Simulation summary

Formula & Functional & Remark & Result \\
\hline
gas-phase reaction TaF3 → TaF2 + F & r²SCAN+rVV10//PBE0-D3(BJ) & a ground state's spin is unsure & reaction enthalpy Δ$_{r}$H at T = 298 K 622.9 kJ/mol \\
SiH$_{2}$N(CH$_{3}$)$_{2}$ + H$_{2}$ abstraction channel of the gas-phase H + SiH$_{3}$N(CH$_{3}$)$_{2}$ reaction & r²SCAN-D4//ωB97X-D3(BJ) & - & enthalpy change of the reaction at 298 K -76.1 kJ/mol \\
ligand redistribution GeH$_{4}$(g) + SiH$_{2}$Cl$_{2}$(g) → GeH$_{3}$Cl(g) + SiH$_{3}$Cl(g) & PBE0-D3(BJ)//ωB97X-D3(BJ) & not checked against measurements & enthalpy change of the reaction at 298 K 28.2 kJ/mol \\
the gas-phase oxidative addition RhCp + H2O → RhHCp(OH) & PW6B95-D3(BJ)//ωB97X-D3(BJ) & the same calculation in ωB97M-V missed its lab check on transition metals' reaction enthalpies & enthalpy change of the reaction at 298 K -93.1 kJ/mol \\
gas-phase reaction MoOF2 → MoF2 + O & ωB97M-V//PBE0-D3(BJ) & not checked against measurements & reaction enthalpy Δ$_{r}$H at T = 298 K 646.6 kJ/mol \\
gas-phase reaction WO2Cl2 + H2O → WO2Cl(OH) + HCl & PBE0-D3(BJ) & not checked against measurements & reaction enthalpy ΔH$_{r}$ at T = 298 K 17.3 kJ/mol; entropy of reaction at 298 K and 1 bar 6 J/(mol K) \\
gas-phase reaction SiH3F → SiH2F + H & optB88-vdW//PBE0-D3(BJ) & not checked against measurements & reaction enthalpy Δ$_{r}$H at T = 298 K 381.0 kJ/mol \\
the gas-phase reaction InH2(NH2) → InH + NH3 & CCSD(T)//PBE0-D3(BJ) & not checked against measurements & reaction enthalpy ΔH$_{r}$ at T = 298 K 13.0 kJ/mol \\
gas-phase reaction WO2F2 + H2 → WO2HF + HF & ωB97M(2)//PBE0-D3(BJ) & not checked against measurements & reaction enthalpy ΔH$_{r}$ at T = 298 K 111.7 kJ/mol \\
gas-phase reaction ZnH(OSiMe3) → Zn + SiMe3(OH) & CCSD(T)//PBE0-D3(BJ) & not checked against measurements & reaction enthalpy ΔH$_{r}$ at T = 298 K 64.6 kJ/mol \\
gas-phase reaction cyclo[CH(CH3)CH2CH2CH2CH2CH2] → cyclo[C(CH3)CH2CH2CH2CH2CH2] + H & optB88-vdW//PBE0-D3(BJ) & not checked against measurements & reaction enthalpy Δ$_{r}$H at T = 298 K 391.2 kJ/mol \\
gas-phase reaction AsH2(CF3) → AsH + CHF3 & ωB97M-V//PBE0-D3(BJ) & not checked against measurements & reaction enthalpy ΔH$_{r}$ at T = 298 K 112.4 kJ/mol; Δ$_{r}$G (298 K, 1 bar) 70 kJ/mol; Δ$_{r}$G (500 K, 1 bar) 42 kJ/mol; Δ$_{r}$G (700 K, 1 bar) 15 kJ/mol \\